DFT results

diamond (carbon), In_C defect, charge state -1, free-carrier scattering neglected, defect concentration 1 × 10²⁰ cm⁻³ by HSE06 (partly with r2SCAN force constants) + T-matrix and Boltzmann transport (remark: the same calculation in r2SCAN missed its lab check on dopants that give free carriers; from a small supercell, whose images affect the defect strongly) -> kL (T = 300 K, boundary scattering length 20 nm) 63.1 W m⁻¹ K⁻¹, kL (T = 300 K, boundary scattering length 100 nm) 169 W m⁻¹ K⁻¹, kL (T = 300 K, boundary scattering length 1000 nm) 307 W m⁻¹ K⁻¹
aluminum nitride, Cl_N defect, uncharged defect, chlorine relaxed away from the ideal site, mean over crystal directions by HSE06 (partly with r2SCAN force constants) + T-matrix and Boltzmann transport (remark: the same calculation in r2SCAN missed its lab check; the change in the bonds probably reaches beyond the atoms calculated; rough, as it's largely extrapolated to long waves) -> κL at 300 K with 1 × 10²¹ defects/cm³ 24.7 W m⁻¹ K⁻¹
3C-silicon carbide, Co_C defect, net charge +1, off-centre Co in the optimised geometry, akin to an interstitial with an adjacent vacancy, scattering by mobile carriers omitted by PBEsol (partly with r2SCAN force constants) + T-matrix and Boltzmann transport (remark: the same calculation in r2SCAN missed its lab check on dopants that give free carriers; the defect's scattering is probably a little low; may not be converged in the phonon mesh; from a small supercell, whose images affect the defect strongly; rough, as a distortion around the defect is nearly unstable) -> lattice heat conductivity for 1 × 10¹⁷ defects per cubic centimetre at 300 K 479 W m⁻¹ K⁻¹, κph (T = 300 K, n_def = 1 × 10¹⁸ cm⁻³) 453 W m⁻¹ K⁻¹, phonon thermal conductivity at 300 K and a defect density of 1 × 10¹⁹ cm⁻³ 329 W m⁻¹ K⁻¹, κph (T = 300 K, N_def = 1 × 10²⁰ cm⁻³) 125 W m⁻¹ K⁻¹
cubic indium(III) oxide, Sb_In defect, In position of site symmetry S₆, defect charge +2, defect density 1E20/cm³, electron-phonon scattering not included by HSE06 (partly with r2SCAN force constants) + T-matrix and Boltzmann transport (remark: the same calculation in r2SCAN missed its lab check on dopants that give free carriers) -> lattice thermal conductivity at 300 K with defect scattering from the mass difference only 12.7 W m⁻¹ K⁻¹
germanium, Pt_Ge defect, with 1 × 10²⁰ cm⁻³ of charge-neutral defects by PBEsol (partly with r2SCAN force constants) + T-matrix and Boltzmann transport (remark: the same calculation in r2SCAN missed its lab check; rough, as its electronic state depends on the k-points; the host's gap nearly or wholly closes in this functional; rough, as an atom is too loosely held to be harmonic; the force constants are rough) -> lattice thermal conductivity at 300 K with defect scattering from the mass difference only 34.1 W m⁻¹ K⁻¹, phonon thermal conductivity at 300 K with defect-induced force-constant changes but no mass difference 16.5 W m⁻¹ K⁻¹
corundum (aluminum oxide), Si_Al defect, q = -1, defect density 1×10²⁰ cm⁻³, without phonon-carrier scattering, orientational average by PBEsol (partly with r2SCAN force constants) + T-matrix and Boltzmann transport (remark: the same calculation in r2SCAN missed its lab check on dopants that give free carriers; the defect's scattering is probably a little low; rough, as a distortion around the defect is nearly unstable) -> phonon thermal conductivity at 300 K with defect-induced force-constant changes but no mass difference 23.2 W m⁻¹ K⁻¹
gallium arsenide, F_As defect, q = +2, F relaxed off-site, no electron–phonon scattering, defect density 1e20 cm⁻³ by HSE06 (partly with r2SCAN force constants) + T-matrix and Boltzmann transport (remark: the same calculation in r2SCAN missed its lab check on dopants that give free carriers; the defect's scattering is probably a little low) -> kL (T = 300 K, boundary scattering length 20 nm) 4.98 W m⁻¹ K⁻¹, kL (T = 300 K, boundary scattering length 100 nm) 8.40 W m⁻¹ K⁻¹, kL (T = 300 K, boundary scattering length 1000 nm) 12.8 W m⁻¹ K⁻¹
monoclinic ZrO2 in P21/c, N on O's site, threefold O site, charge -1, no free-carrier scattering, 1e20 defects/cm³, averaged over directions by HSE06 (partly with r2SCAN force constants) + T-matrix and Boltzmann transport (remark: the same calculation in r2SCAN missed its lab check on dopants that give free carriers; the defect's scattering is probably a little low; the host's anharmonic force constants fit less well than usual) -> kL (T = 300 K, boundary scattering length 20 nm) 5.02 W m⁻¹ K⁻¹, kL (T = 300 K, boundary scattering length 100 nm) 7.47 W m⁻¹ K⁻¹, kL (T = 300 K, boundary scattering length 1000 nm) 9.95 W m⁻¹ K⁻¹
rhombohedral indium gallium zinc oxide in R3m, La_In defect, ordered structure, neutral defects, concentration 1 × 10²⁰ cm⁻³, directionally averaged by r2SCAN + T-matrix and Boltzmann transport (remark: this method missed its lab check; the real, disordered material conducts heat much less well) -> kL (T = 300 K, boundary scattering length 20 nm) 5.35 W m⁻¹ K⁻¹, kL (T = 300 K, boundary scattering length 100 nm) 9.26 W m⁻¹ K⁻¹, kL (T = 300 K, boundary scattering length 1000 nm) 15.4 W m⁻¹ K⁻¹
beta-Si3N4 in P63/m, interstitial H, charge -1, no free-carrier scattering, averaged over directions by r2SCAN + T-matrix and Boltzmann transport (remark: this method missed its lab check on dopants that give free carriers; the defect's scattering is probably a little low; this method makes the pure crystal's conductivity far too high) -> lattice heat conductivity for 1 × 10¹⁷ defects per cubic centimetre at 300 K 205 W m⁻¹ K⁻¹, κph (T = 300 K, n_def = 1 × 10¹⁸ cm⁻³) 204 W m⁻¹ K⁻¹, phonon thermal conductivity at 300 K and a defect density of 1 × 10¹⁹ cm⁻³ 194 W m⁻¹ K⁻¹, κph (T = 300 K, N_def = 1 × 10²⁰ cm⁻³) 142 W m⁻¹ K⁻¹, κL at 300 K with 1 × 10²¹ defects/cm³ 64.4 W m⁻¹ K⁻¹
corundum-type gallium(III) oxide, Ti_Ga defect, q = +1, defect density 1×10²⁰ cm⁻³, without phonon-carrier scattering, orientational average by PBEsol (partly with r2SCAN force constants) + T-matrix and Boltzmann transport (remark: the same calculation in r2SCAN missed its lab check on dopants that give free carriers; the defect's scattering is probably a little low) -> kL (T = 300 K, boundary scattering length 20 nm) 5.54 W m⁻¹ K⁻¹, kL (T = 300 K, boundary scattering length 100 nm) 8.51 W m⁻¹ K⁻¹, kL (T = 300 K, boundary scattering length 1000 nm) 12.5 W m⁻¹ K⁻¹
zinc-blende GeSi in F4̄3m, Zr_Si defect, ordered host, charge-neutral defect with zirconium relaxed off-center by HSE06 (partly with r2SCAN force constants) + T-matrix and Boltzmann transport (remark: the same calculation in r2SCAN missed its lab check; from a small supercell, whose images affect the defect strongly; the real, disordered material conducts heat much less well) -> lattice heat conductivity for 1 × 10¹⁷ defects per cubic centimetre at 300 K 131 W m⁻¹ K⁻¹, κph (T = 300 K, n_def = 1 × 10¹⁸ cm⁻³) 121 W m⁻¹ K⁻¹, phonon thermal conductivity at 300 K and a defect density of 1 × 10¹⁹ cm⁻³ 83.9 W m⁻¹ K⁻¹, κph (T = 300 K, N_def = 1 × 10²⁰ cm⁻³) 36.3 W m⁻¹ K⁻¹, κL at 300 K with 1 × 10²¹ defects/cm³ 12.4 W m⁻¹ K⁻¹
indium phosphide, Sb_In defect, charge state +1, 1 unpaired electron, free-carrier scattering neglected by HSE06 (partly with r2SCAN force constants) + T-matrix and Boltzmann transport (remark: the same calculation in r2SCAN missed its lab check on dopants that give free carriers; the defect's scattering is probably a little low; leaves out scattering by the defect's spin or reorientation; from a small supercell, whose images affect the defect strongly) -> lattice heat conductivity for 1 × 10¹⁷ defects per cubic centimetre at 300 K 70.1 W m⁻¹ K⁻¹, κph (T = 300 K, n_def = 1 × 10¹⁸ cm⁻³) 61.3 W m⁻¹ K⁻¹, phonon thermal conductivity at 300 K and a defect density of 1 × 10¹⁹ cm⁻³ 41.8 W m⁻¹ K⁻¹, κph (T = 300 K, N_def = 1 × 10²⁰ cm⁻³) 22.2 W m⁻¹ K⁻¹, κL at 300 K with 1 × 10²¹ defects/cm³ 8.02 W m⁻¹ K⁻¹
magnesium oxide, As_O defect, charge state -1, free-carrier scattering neglected, defect concentration 1 × 10²⁰ cm⁻³ by r2SCAN + T-matrix and Boltzmann transport (remark: this method missed its lab check on dopants that give free carriers; the defect's scattering is probably a little low) -> kL (T = 300 K, boundary scattering length 20 nm) 14.3 W m⁻¹ K⁻¹, kL (T = 300 K, boundary scattering length 100 nm) 21.0 W m⁻¹ K⁻¹, kL (T = 300 K, boundary scattering length 1000 nm) 28.0 W m⁻¹ K⁻¹
bromellite (beryllium oxide), C_Be defect, q = -4, C relaxed off-site to a vacancy–interstitial-like geometry, no electron–phonon scattering, defect density 1e20 cm⁻³, isotropic average by PBEsol (partly with r2SCAN force constants) + T-matrix and Boltzmann transport (remark: the same calculation in r2SCAN missed its lab check on dopants that give free carriers) -> lattice thermal conductivity at 300 K with defect scattering from the mass difference only 362 W m⁻¹ K⁻¹
monoclinic HfO2 in P21/c, W on Hf's site, charge +2, no free-carrier scattering, 1e20 defects/cm³, averaged over directions by PBEsol (partly with r2SCAN force constants) + T-matrix and Boltzmann transport (remark: the same calculation in r2SCAN missed its lab check on dopants that give free carriers; the change in the bonds probably reaches beyond the atoms calculated; the host's anharmonic force constants fit less well than usual) -> lattice thermal conductivity at 300 K with defect scattering from the mass difference only 13.1 W m⁻¹ K⁻¹